Calculated properties

According to transition-state theory on RPBE with PBEsol's prefactor, a lone Ir adatom on stepped Pd(111) at the B step (triangular microfacet) (remark: the same calculation in r2SCAN+rVV10 missed its lab check on barriers; the adatom is metastable, as it's lower once it enters or rearranges the surface; the slab's magnetism may be an artefact) has a rate per path of descending the step by a hop (25 °C) of 250 s⁻¹, a rate per path of descending the step by a hop (100 °C) of 24000 s⁻¹, a rate per path of descending the step by a hop (250 °C) of 4.5e+06 s⁻¹ and a rate per path of descending the step by a hop (400 °C) of 8.1e+07 s⁻¹.
According to r2SCAN with a full core hole, an O atom (neighbours In at 2.13 Å (which has 5 O), In at 2.16 Å (5 O), In at 2.23 Å (6 O), In at 2.27 Å (6 O); 2.84 Å from the defect) at an O vacancy (charge 0; the missing O was bonded to 1 In, 1 Ga and 1 Zn; nearest metals Ga at 1.7 Å, Zn at 1.7 Å, In at 2.2 Å, In at 3.0 Å and Zn at 3.3 Å) in amorphous In-Ga-Zn oxide (In:Ga:Zn = 2:1:3) (1 eV broadening, energy scale calibrated to ZnO's measured peak) (remark: such values missed their lab check; a learned potential made the glass) has an onset of the O K-edge absorption (where the cross-section reaches 0.25 Mb) of 531.40 eV, a centroid of the O K-edge absorption (over 528 to 548 eV) of 538.16 eV, a peak energy of the O K-edge absorption (1st of 2 peaks) of 532.4 eV and a peak energy of the O K-edge absorption (2nd of 2 peaks) of 538.9 eV.
At the RPBE//rev-vdW-DF2 level, the surface reaction CH2CH(O)CCH_ads → CHCCH(CH)O_ads + H_ads on single-crystal Ir(100) shows an activation barrier from the adsorbed reactant of 0.50 eV.
According to DFT (r2SCAN), a Ga atom (bonded to 4 O; 2.08 Å from the defect) at an O vacancy (charge +2; the missing O was bonded to 2 In and 2 Ga; nearest metals In at 1.8 Å, Ga at 2.1 Å, In at 2.2 Å, Ga at 2.6 Å and Ga at 3.4 Å) in amorphous InGaO_x (In/Ga = 2/1) (remark: not checked against measurements; a learned potential made the glass; includes a lasting rearrangement of the glass; without the cell's charged background, about 0.2 eV higher per unit of positive charge; with the core hole its sign may differ) has an initial-state Ga 1s binding-energy shift (relative to its element's mean in the defect-free film) of 0.28 eV and an initial-state Ga 1s binding-energy shift (relative to the same atom without the defect) of 0.32 eV.
According to r2SCAN molecular dynamics, one impact of a neutral 35 eV Ar atom on fluorinated m-HfO2(-111) (18.3 F/nm²) (0° incidence, targeted 0.1 Å from the highest atom, which is F, passing 0.08 Å from F 1.8 Å over the top and 0.69 Å from Hf level with the top, 0 K slab) (remark: not checked against measurements; one trajectory, not a mean) has a number of the slab's bonds left broken (between the atoms that remain, after relaxing) of 7 and a number of new bonds in the slab (between the atoms that remain, after relaxing) of 6.
At the r2SCAN ΔSCF on r2SCAN+rVV10 geometries level, a C atom (bonded to O and Co; one of 2 alike) of intact adsorbed CoCp(CO)2 on dried amorphous SiO2, with strained, exposed Si and 1.4 free OH per nm² (coverage 0.69 per nm²) (remark: not checked against measurements; one small patch, and a learned potential made the glass; the surface is metastable, as it has a lower form; at best metastable, as a reacted form is lower; less sure, as electrons probably drifted into a level that the hole pulls down) shows a core-level C 1s binding-energy shift (relative to C bonded to O and Co in gaseous CoCp(CO)2) of 1.17 eV and a final-state (screening) part of the C 1s shift (relative to C bonded to O and Co in gaseous CoCp(CO)2) of -0.65 eV.
According to DFT (LDA), HfO2 (polar orthorhombic Pca2₁) doped with Mg on 6.25% of the cation sublattice and charge-balanced by vacancies on 3.12% of O sites (biaxially strained (-2%) (001) film, single Hf30Mg2O62 SQS, coherent polarization reversal by exchange of the polar and nonpolar spacer layers) (remark: the same calculation in r2SCAN+rVV10 missed its lab check; real films switch at far lower fields) has an intrinsic coercive field from the path's steepest slope (forward) of 11.3 MV/cm and an intrinsic coercive field from the path's steepest slope (backward) of 3.7 MV/cm.
At the DFT-PBEsol level, Si impurity at the bcc W Σ9 (221)[1-10] symmetric tilt GB (solute coverage of 1.11 nm⁻²) (remark: the same calculation in r2SCAN missed its lab check) shows a segregation energy from its most stable site in bulk W (negative if bound) (most stable site) of -1.96 eV.
According to DD-r2SCAN, Ga replacing Mg complexed with F replacing O in magnesia (MgO) (ground-state configuration in each charge state) (remark: the pair may not be bound; not checked against measurements) has a relaxation volume (charge +2, Fermi level at the valence band top) of 3.2 Å³, a relaxation volume (charge +2, Fermi level at the conduction band bottom) of 23.9 Å³, a slope of the formation energy with tensile biaxial strain in the (001) plane (charge +2, Fermi level at the valence band top, minimum over orientations) of -64 meV/%, a slope of the formation energy with tensile biaxial strain in the (001) plane (charge +2, Fermi level at the valence band top, maximum over orientations) of -23 meV/%, a slope of the formation energy with tensile strain under uniaxial stress along [110] (charge +2, Fermi level at the valence band top, minimum over orientations) of -30 meV/% and a slope of the formation energy with tensile strain under uniaxial stress along [110] (charge +2, Fermi level at the valence band top, maximum over orientations) of -11 meV/%.
According to PW6B95-D3(BJ)//ωB97X-D3(BJ), the gas-phase reaction between WBr5 and SiCl3 yielding WBr4 and SiBrCl3 by abstraction (remark: the same calculation in ωB97M-V missed its lab check on transition metals' reaction enthalpies; strong spin-orbit coupling is left out) has a reaction enthalpy at 298 K of -189.3 kJ/mol.
At the LAK with a full core hole on r2SCAN geometries level, an O atom (neighbours Ga at 1.83 Å (which has 4 O), Zn at 1.94 Å (4 O), Zn at 1.99 Å (4 O)) in amorphous GaZnO_x (Ga/Zn = 1/1) (pristine, quenched model 7, 1 eV broadening, energies calibrated against the measured ZnO peak) (remark: such values missed their lab check; a learned potential made the glass) shows an onset of the O K-edge absorption (where the cross-section reaches 0.25 Mb) of 532.12 eV, a centroid of the O K-edge absorption (over 528 to 548 eV) of 538.49 eV, a peak energy of the O K-edge absorption (1st of 2 peaks) of 534.6 eV and a peak energy of the O K-edge absorption (2nd of 2 peaks) of 540.8 eV.
According to PBEsol ΔSCF on r2SCAN+rVV10 geometries, an O atom (in C5O5W; bonded to C; one of 2 alike) of reacted W(CO)6 (split into C5O5W (on Ta) and CO (on Ta)) on uncovered (110) face of tantalum (adsorption density 0.81 nm⁻²) (remark: its lab check passed, but had no case like this; other products may be lower; a charge-transfer final state, so the main line may lie higher) has a core-level O 1s binding energy (from the Fermi level, calibrated to one measured line) of 532.25 eV.
According to HSE06 ΔSCF on r2SCAN+rVV10 geometries, a Cl atom (in Cl4Ta; bonded to Ta, and to Zr of the surface; accepting an H bond from O; Cl-Ta 2.63 Å, Cl-surface Zr 2.75 Å) of the adsorbed product of the step O-H* + TaCl5 → O-TaCl4* + HCl on hydroxyl-covered monoclinic ZrO2(-111) with a bridging OH density of 4.5 × 10¹⁴ cm⁻² (adsorption density 0.75 nm⁻²) (remark: not checked against measurements; the product may have lower forms) has a core-level Cl 2p3/2 binding-energy shift (relative to Cl bonded to Ta in gaseous TaCl5, a mean over 5 such atoms) of -2.86 eV.
At the r2SCAN on r2SCAN+rVV10 geometries level, a surface N atom (bonded to H and 3 Ti, and to Si of the adsorbate; donating an H bond to I; 0.2 Å above the adsorbate-free surface's top heavy atom; one of 2 alike) beside reacted SiH2I2 (split into SiH2 (on N) and 2 × I (with no bond to the surface)) on (111)-oriented TiN with one NH on every N site of the next growth layer (adsorption density 1.08 nm⁻²) (remark: an idealized termination; other products may be lower) shows a Bader charge of N (ground state) of -1.83 e and a Bader charge of N (with the core hole, counting its charge) of -1.54 e.
According to rev-vdW-DF2, Al(C2H5)3Cl* → Al(C2H5)2Cl* + C2H5* on D0₂₃ ZrAl3(110) (Al-terminated) (remark: this method puts whole depositions too far uphill) has a reaction energy (each species adsorbed separately) of -0.64 eV.
According to RPBE//rev-vdW-DF2, the reaction RuCp2* → Ru(Cp)* + (Cp)* on Al/Ru-terminated RuAl(110) (remark: the path may rise further; only an estimate, as no saddle converged; the reactant is unbound in this method, so this means little) has an activation barrier from the adsorbed reactant of 2.25 eV.